Calculated properties

crystal, symmetry, method, remark, surface energy [J/m2]
Bi₆O₁₂Pb (14-50) surface, R-3, r²SCAN, perhaps lowered by a distortion, 0.26
Ba₅Nb₄O₁₅ (0001) surface, P-3m1, r2SCAN+rVV10, -, 0.84